First-principles data

Compound, Case, Theory, Remark, Result
Si(100)-(2×1):H with one H on each dimer atom, "etch step (*Si)SiH3 + *Si-H → *Si-*Si + SiH4(g), where the two that stay were already bonded before the step (SiH4 leaving, with a neighbour's H; once the site has reacted with 2 H2), cell area 1.18 nm²", r²SCAN+rVV10, this method missed its lab check on barriers; a lower path may exist, forward activation energy 2.00 eV; reverse barrier from the adsorbed products 0.27 eV
"methyl-terminated amorphous SiO2 with residual OH (2.8 Si-CH3 and 1.4 OH per nm²), a model of SiOCH", "reaction O-H* + benzaldehyde → O-(benzaldehyde·H)*, supercell area of 1.45 nm²", rev-vdW-DF2//r²SCAN+rVV10, "r2SCAN+rVV10 missed its lab check on barriers; a lower, reacted state exists; one patch of a glass that a learned potential made; the slab may have a lower form", activation barrier from the adsorbed state 1.45 eV